First-principles data

A (010)-oriented surface of C3H5LiO4 (space group P21/c, #14) (H termination above O, from the bulk band edges) was studied in HSE06, where its E_vac − E_VBM equals 7.45 eV.
Within HSE06, a (100)-oriented surface of Ag7PS6 (space group P213, #198) (AgS (out of Ag2S) termination above Ag (out of Ag2S), Ag, Ag, 4 S, Ag, S, Ag, Ag, 2 P, Ag, Ag, S, Ag, 4 S, Ag, Ag, Ag2S and Ag2S, from the bulk band edges) is found to have an E_vac − E_VBM of 6.19 eV.
A (01-12)-oriented surface of calcium bismuth palladium oxide CaBi2PdO6 (space group R3, #146) (O termination above O and 2 Bi, from the bulk band edges) was studied in HSE06, where its E_vac − E_VBM equals 5.41 eV.
A (001)-oriented surface of BaRe2O8·H2O (space group P-1, #2) (half a plane of H termination above half a plane of O, half a plane of H and O, from the bulk band edges) was studied in r2SCAN, where its E_vac − E_VBM equals 7.92 eV.
A (010)-oriented surface of sodium zinc sulfide Na2ZnS2 (space group Ibam, #72) (Na termination above S, from the bulk band edges) was studied in r2SCAN, where its E_vac − E_VBM equals 4.95 eV.
A (100)-oriented surface of TaRhSn intermetallic (space group F-43m, #216) (half a plane of Rh termination above TaSn, from the bulk band edges) was studied in r2SCAN, where its E_vac − E_VBM equals 4.85 eV.
Within r2SCAN, the (100) surface of CdZnS2 (space group P-4m2) (ending in ZnS over CdS, from the bulk band edges) is found to have an E_vac − E_VBM of 6.31 eV.
A (100)-oriented surface of In4P6S18 (space group P21/c, #14) (9 S termination above 3 P, from the bulk band edges) was studied in HSE06, where its E_vac − E_VBM equals 6.85 eV.
Within r²SCAN+U, a (10-10)-oriented surface of MoSrAsO6 (space group P312, #149) (2 O termination above Sr, from the bulk band edges) is found to have an E_vac − E_VBM of 4.35 eV.
Within r²SCAN+U, a (100)-oriented surface of yttrium manganese oxide YMn2O5 (space group Pbam, #55) (2 O termination above Y, from the bulk band edges) is found to have an E_vac − E_VBM of 5.62 eV.
A (021)-oriented surface of C6H5Br3Se (space group C2/c, #15) (H (out of HBr) termination above half a plane of C2H2Br2, H, C, C, Br (out of HBr) and H, from the bulk band edges) was studied in r²SCAN+rVV10, where its E_vac − E_VBM equals 6.57 eV.
The (001) surface of PbTi3O7 (space group P21/m) (ending in O over O and Ti, from the bulk band edges) was studied in HSE06, where its E_vac − E_VBM equals 5.76 eV.
A (110)-oriented surface of lead zirconium titanium oxide Pb2ZrTiO6 (space group P4mm, #99) (Pb2O2 termination above ZrTiO4, from the bulk band edges) was studied in r2SCAN, where its E_vac − E_VBM equals 5.11 eV.
Within HSE06, a (001)-oriented surface of ErCsSiS4 (space group P212121, #19) (Cs termination above S, from the bulk band edges) (remark: 4f levels left out) is found to have an E_vac − E_VBM of 4.27 eV.
A (110)-oriented surface of SnHg2SiP4 (space group I-4, #82) (P termination above HgSn, from the bulk band edges) was studied in HSE06, where its E_vac − E_VBM equals 5.41 eV.
A (001)-oriented surface of Zn5TeSe4 (space group I-4m2, #119) (half a plane of Zn termination above Te, from the bulk band edges) was studied in r2SCAN, where its E_vac − E_VBM equals 5.20 eV.